Within SevenNet-l3i5 (machine-learned potential), Ba$_2$Zn$_6$In (space group P$\bar{3}$m1, No. 164) is found to have a bulk modulus of 36 GPa.

Within AM05, Nb$_6$CuAsP (space group P$\bar{6}$, No. 174) (remark: doubtful: the cell and its end members may not have kept one structure) is found to have an energy of mixing from Nb6CuP2 and Nb6CuAs2 in the P-62m structure of -24.37 meV/atom.

Mn$_5$ZnGa$_2$ (space group I4/mmm, No. 139) was studied in GGA-PBEsol (remark: doubtful), where its density of states within about 0.2 eV of the Fermi level equals 0.626 states/eV per atom, its spin polarisation near the Fermi level equals -57.97 %, its shear modulus (Hill average) equals 83.63 GPa, its Young's modulus (Hill average) equals 211.5 GPa, its elastic constant C11 equals 222.9 GPa and its elastic constant C12 equals 108.8 GPa.

the (010) TiIrGe surface (space group Pnma, No. 62) (7.9 Å thick film) was studied in r2SCAN meta-GGA, where its surface energy equals 1.96 J/m².

Within GGA-PBEsol, Cs6Na3Ir3OCl17 (space group P1) is found to have a largest spin moment on one atom of 0.428 μB.

Within GGA-PBEsol, K$_2$CeCuAgS$_4$ (space group Cm, No. 8) is found to have an energy of mixing from K2CeCu2S4 and K2CeAg2S4 in the C2/m structure of 13.24 meV/atom.

A Mo$_{V}$ center in Sc$_3$VO$_7$ (space group C222$_1$, No. 20) (substituted fraction x = 1/4) was studied in r²SCAN+rVV10, where its substitution energy equals 1.73 eV.

A Fe$_{Bi}$ center (site 1 of 2) in La$_4$Bi$_3$Te (space group I4/mmm, No. 139) (substituted fraction x = 1/12) was studied in GGA-PBEsol, where its density of states within about 0.4 eV of the Fermi level equals 0.371 states/eV per atom.

Within HSE06 hybrid DFT, a Ge$_{Sb}$ center in Y$_2$SbTe (space group P4/mmm, No. 123) (substituted fraction x = 1/8) is found to have a density of states within about 0.4 eV of the Fermi level of 0.288 states/eV per atom.

Within DFT-LDA, the (010) Ti$_5$Sb surface (space group Cmmm, No. 65) (6.5 Å thick film) is found to have a work function of 3.97 eV.

Within HSE06 hybrid DFT, the (10$\bar{1}$0) MgRh$_3$In$_2$ surface (space group P$\bar{3}$m1, No. 164) (11.6 Å thick film) is found to have a computed band gap of 0.00 eV.

Within GGA-PBEsol, a Co$_{Zr}$ center in Zr$_3$O (space group P6$_3$22, No. 182) (substituted fraction x = 1/18) is found to have a density of states within about 0.4 eV of the Fermi level of 0.742 states/eV per atom, a spin polarisation near the Fermi level of -2.00 %, a net spin moment of the cell of 0.623 μB and a largest spin moment on one atom of 0.693 μB.

Within r2SCAN meta-GGA, the (010) Ti$_3$Ir$_2$NiInAl$_2$ surface (space group Amm2, No. 38) (18.7 Å thick film) is found to have a surface energy of 2.78 J/m².

A Sb$_{i}^{0}$ center in ordered Ga$_{0.375}$Al$_{0.625}$Sb (space group R3m, No. 160) (48-atom supercell) was studied in r2SCAN meta-GGA, where its computed gap between filled and empty levels equals 0.000 eV.

An Ag$_{Au}$ center in antiperovskite rubidium auride oxide (substituted fraction x = 1/7) was studied in PET-OMat-S (machine-learned potential), where its substitution energy equals 0.76 eV.

the (100) Rh$_5$Cu surface (space group C2/m, No. 12) (11.9 Å thick film) was studied in HSE06 hybrid DFT, where its work function equals 4.27 eV.

Within BLYP, MnCoAl12 (space group Amm2) is found to have a density of states within about 0.4 eV of the Fermi level of 0.354 states/eV per atom.

Within GGA-PBEsol, a neutral Mo vacancy in Mo6IrCu (space group Pm-3) (32-atom cell) is found to have a density of states within about 0.4 eV of the Fermi level of 0.945 states/eV per atom.

the (110) CsBeCl$_3$ surface (space group C2/m, No. 12) (14.0 Å thick film) was studied in HSE06 hybrid DFT, where its computed band gap equals 6.51 eV.

L12 SnNi$_3$ (space group Pm$\bar{3}$m, No. 221) was studied in PET-OMat-S (machine-learned potential), where its shear modulus (Hill average) equals 74.62 GPa, its Young's modulus (Hill average) equals 194.2 GPa, its elastic constant C11 equals 234.9 GPa, its elastic constant C12 equals 126.4 GPa, its elastic constant C44 equals 92.37 GPa and its Poisson's ratio (Hill average) equals 0.301.

MgGa2SiN4 (space group I-42m) was studied in N12, where its computed band gap equals 2.96 eV.

AgCuGa$_2$Se$_4$ (space group Amm2, No. 38) was studied in r2SCAN meta-GGA, where its computed band gap equals 0.15 eV.

MgY$_2$Rh$_3$ (space group P$\bar{3}$m1, No. 164) was studied in HSE06 hybrid DFT (remark: doubtful: it includes the strain energy of another functional's geometry), where its formation energy equals -0.94 eV per atom.

A thin (100)-oriented layer of HfGeTe (approx. thickness 10 Å, Si instead of the outermost Ge) was studied in r2SCAN meta-GGA, where its work function equals 4.48 eV.

Zr$_2$Al (space group Cmcm, No. 63) was studied in HSE06 hybrid DFT, where its density of states within about 0.4 eV of the Fermi level equals 0.700 states/eV per atom.

Within GGA-PBEsol, a H$_{O}$ center in uraninite (uranium dioxide) (substituted fraction x = 1/16) is found to have a net spin moment of the cell of 17 μB and a largest spin moment on one atom of 1.688 μB.

Within MACE-MPA-0 (machine-learned potential), a Ti$_{Mo}$ center (site 3 of 4) in Nb$_3$Mo$_{13}$ (space group Pm$\bar{3}$m, No. 221) (substituted fraction x = 1/26) is found to have a substitution energy of -0.42 eV.

A H$_{i}^{0}$ center in FePd$_9$Sn$_2$ (space group P4/mmm, No. 123) (24-atom supercell) was studied in GGA-PBEsol, where its largest shift of a host atom equals 0.040 Å.

Within r²SCAN+rVV10, a Se$_{Co}^{0}$ center in Co$_4$PdSe$_8$ (space group I$\bar{4}$m2, No. 119) (26-site supercell, all Δμ = 0 relative to the elemental phases) (remark: doubtful: it includes the strain energy of another functional's geometry) is found to have a formation energy of 1.82 eV.

Within r2SCAN meta-GGA, a Ge$_{As}$ center (8-fold site) in CaRh$_4$As$_3$ (space group P4/mmm, No. 123) (substituted fraction x = 1/12) is found to have a density of states within about 0.4 eV of the Fermi level of 0.396 states/eV per atom.

A Vac$_{La}^{0}$ center in La$_2$RuN$_3$ (space group Immm, No. 71) (30-atom supercell) was studied in r2SCAN meta-GGA, where its density of states within about 0.4 eV of the Fermi level equals 0.663 states/eV per atom.

Within HSE06 hybrid DFT, a neutral Ga vacancy (next to 7 Ga, 6 Ni and 1 Sc) in ScNi5Ga7 (space group C2) (26-atom cell) (remark: doubtful: the average over energy may be far from the value at the Fermi level itself, and can even change the other way) is found to have a density of states within about 0.4 eV of the Fermi level of 0.319 states/eV per atom.